Calculated properties

[ωB97M-V//ωB97X-D3(BJ)] removal of one neutral hydrogen atom from a free, rearranged SbHCl2⁺ ion to leave SbCl2⁺ (remark: not checked against measurements): dissociation energy D_0 = 1.83 eV
[ωB97M-V//ωB97X-D3(BJ)] gas-phase dissociation WCp(CO)(NO)⁻ → WCp(CO)⁻ + NO (remark: not checked against measurements; far from the other functionals; a ground state's spin is unsure; spin-contaminated): dissociation energy D_0 = 4.23 eV
[ωB97M-V//ωB97X-D3(BJ)] gas-phase dissociation CrO2HEt⁺ (rearranged) → CrO2Et⁺ + H (remark: not checked against measurements; unsure, as CCSD(T) disagrees; the double hybrid and the other functionals disagree): dissociation energy D_0 = 4.50 eV
[ωB97M-V//ωB97X-D3(BJ)] the gas-phase dissociation SiHI⁺ → SiI⁺ + H (remark: not checked against measurements): dissociation energy D_0 = 1.37 eV
[ωB97M-V//ωB97X-D3(BJ)] H⁻ formation from gas-phase SnH3(NH2)⁻ by neutral loss of SnH2(NH2) (remark: not checked against measurements; the ion is at best metastable): dissociation energy D_0 = 1.98 eV
[ωB97M-V//ωB97X-D3(BJ)] gas-phase dissociation tBuNHNH2⁺ → tBu⁺ + N2H3, parent molecule: tert-butylhydrazine (remark: not checked against measurements): dissociation energy D_0 = 2.14 eV
[ωB97M-V//ωB97X-D3(BJ)] dissociation of rearranged WH2F4⁺ into WHF4 and H⁺ in the gas phase (remark: not checked against measurements): dissociation energy D_0 = 6.71 eV
[ωB97M-V//ωB97X-D3(BJ)] gas-phase dissociation Te(tBu)2⁺ → Te(tBu) + tBu⁺ (remark: not checked against measurements): dissociation energy D_0 = 1.23 eV
[ωB97M-V//ωB97X-D3(BJ)] gas-phase dissociation MoO2Cl(OMe)⁺ → MoO2Cl⁺ + OCH3 (remark: not checked against measurements): dissociation energy D_0 = 2.73 eV
[ωB97M-V//ωB97X-D3(BJ)] gas-phase dissociation SiH2(NCMe)⁻ (in loosely held pieces) → SiH(NCMe)⁻ + H, NCMe: acetonitrile (remark: not checked against measurements): dissociation energy D_0 = 2.62 eV
[ωB97M-V//ωB97X-D3(BJ)] Sn(OH)⁻ + O dissociation channel of isolated SnO(OH)⁻ (remark: not checked against measurements): dissociation energy D_0 = 5.46 eV
[ωB97M-V//ωB97X-D3(BJ)] gas-phase dissociation WOCl4(NHMe2)⁻ → WCl4(NHMe2)⁻ + O (remark: not checked against measurements): dissociation energy D_0 = 6.86 eV
[ωB97M-V//ωB97X-D3(BJ)] gas-phase dissociation SbEt⁻ → Sb + C2H5⁻ (remark: not checked against measurements): dissociation energy D_0 = 3.24 eV
[ωB97M-V//ωB97X-D3(BJ)] gas-phase dissociation SiMe(OMe)3⁺ → Si(OMe)3⁺ + CH3 (remark: not checked against measurements): dissociation energy D_0 = 0.68 eV
[ωB97M-V//ωB97X-D3(BJ)] S⁻ formation from gas-phase MoSF4⁻ by neutral loss of MoF4 (remark: not checked against measurements; unsure, as CCSD(T) disagrees): dissociation energy D_0 = 4.64 eV
[ωB97M-V//ωB97X-D3(BJ)] gas-phase dissociation SiH2(NEt2)2⁺ → SiH(NEt2)2⁺ + H (remark: not checked against measurements): dissociation energy D_0 = 1.58 eV
[ωB97M-V//ωB97X-D3(BJ)] Cl⁻ formation from gas-phase CrCl3⁻ by neutral loss of CrCl2 (remark: not checked against measurements): dissociation energy D_0 = 3.09 eV
[ωB97M-V//ωB97X-D3(BJ)] the gas-phase dissociation C2Cl4⁺ → CCl2CCl⁺ + Cl, parent molecule: tetrachloroethylene (remark: not checked against measurements): dissociation energy D_0 = 3.48 eV
[ωB97M-V//ωB97X-D3(BJ)] gas-phase dissociation ZnHPh⁺ → ZnH⁺ + Ph (remark: not checked against measurements): dissociation energy D_0 = 2.61 eV
[ωB97M-V//ωB97X-D3(BJ)] the gas-phase dissociation Si2HCl5⁺ → SiCl3SiHCl + Cl⁺, parent molecule: pentachlorodisilane (remark: not checked against measurements): dissociation energy D_0 = 7.93 eV
[ωB97M-V//ωB97X-D3(BJ)] gas-phase dissociation AlBr3(NCMe)⁻ → AlBr2(NCMe) + Br⁻, NCMe: acetonitrile (remark: not checked against measurements): dissociation energy D_0 = 2.65 eV
[ωB97M-V//ωB97X-D3(BJ)] Br⁻ formation from gas-phase GeFBr⁻ by neutral loss of GeF (remark: not checked against measurements): dissociation energy D_0 = 1.51 eV
[ωB97M-V//ωB97X-D3(BJ)] the gas-phase dissociation SF3Br⁺ → SF3⁺ + Br (remark: not checked against measurements): dissociation energy D_0 = 0.39 eV
[ωB97M-V//ωB97X-D3(BJ)] Ir(CO)(N2)⁺ → Ir(N2)⁺ + CO (gas phase) (remark: not checked against measurements; unsure, as CCSD(T) disagrees): dissociation energy D_0 = 2.63 eV
[ωB97M-V//ωB97X-D3(BJ)] gas-phase dissociation SiCl(OEt)⁺ → SiCl⁺ + OEt (remark: not checked against measurements; a structure keeps a stray imaginary mode): dissociation energy D_0 = 2.91 eV
[ωB97M-V//ωB97X-D3(BJ)] gas-phase dissociation Ir(MeCp)(C2H4)2⁻ → Ir(C2H4)2 + MeCp⁻ (remark: not checked against measurements; the ion is at best metastable): dissociation energy D_0 = 1.48 eV
[ωB97M-V//ωB97X-D3(BJ)] gas-phase dissociation TeHEt⁺ → TeEt + H⁺ (remark: not checked against measurements): dissociation energy D_0 = 7.92 eV
[ωB97M-V//ωB97X-D3(BJ)] MoH2⁻ + H dissociation channel of isolated MoH3⁻ (remark: not checked against measurements): dissociation energy D_0 = 2.59 eV
[ωB97M-V//ωB97X-D3(BJ)] the gas-phase dissociation SnHF2⁻ → SnF2⁻ + H (remark: not checked against measurements): dissociation energy D_0 = 2.75 eV
[ωB97M-V//ωB97X-D3(BJ)] loss of F⁺ from gas-phase CoF2⁺ leaving neutral CoF (remark: not checked against measurements; a ground state's spin is unsure; spin-contaminated): dissociation energy D_0 = 11.43 eV
[ωB97M-V//ωB97X-D3(BJ)] gas-phase dissociation PdH(acac)⁺ (rearranged) → PdH⁺ + acac, acac: acetylacetonato (remark: not checked against measurements): dissociation energy D_0 = 4.49 eV
[ωB97M-V//ωB97X-D3(BJ)] the gas-phase dissociation TiCl3(OPh)⁻ → TiCl3⁻ + OPh (remark: not checked against measurements): dissociation energy D_0 = 3.60 eV